DFT-r2SCAN gives an O atom (bonded to 1 In, 1 Ga and 1 Zn; 3.72 Å from the defect) at an O vacancy holding two H (charge 0; as two H on metals; the missing O was bonded to 2 In, 1 Ga and 1 Zn; nearest metals Ga at 2.1 Å, In at 2.2 Å, Zn at 2.3 Å, In at 2.5 Å and Zn at 3.2 Å) in amorphous InGaZnO4 (remark: such values missed their lab check; a learned potential made the glass) an oxygen-17 quadrupolar coupling C_Q of 5.20 MHz and an electric field gradient asymmetry parameter of 0.29.